Calculated properties

quartz (SiO2) [P3_221], S–vacancy defect pair (S_O–V_O), charge 0 by r2SCAN → net Bader charge of one silicon atom located 1.3 Å from the centre of the defect 2.31 e, net Bader charge of one silicon atom located 2.5 Å from the centre of the defect 2.46 e, net Bader charge of one oxygen atom located 2.5 Å from the centre of the defect -1.62 e, net Bader charge of one oxygen atom located 2.6 Å from the centre of the defect -1.62 e, average net Bader charge of 2 oxygen atoms at a distance of 3.1 Å from the defect centre -1.62 e, net Bader charge of one silicon atom located 3.2 Å from the centre of the defect 3.11 e
Si(100)-(2×1) with two H atoms per dimer, one at each end, Si atom (in Cl2HSi; bonded to H and 2 Cl, and to Si of the surface) of the adsorbed product of the step Si-H* + SiHCl3 → Si-SiHCl2* + HCl, coverage 0.85 per nm² by r2SCAN on r2SCAN+rVV10 geometries (remark: the product may have lower forms) → net Bader charge of the silicon atom in the ground state 1.84 e, Bader charge of Si with the core hole (hole charge included) 1.17 e, core-hole-induced increase in the adsorbate's Bader electron count (overestimates CT) 0.63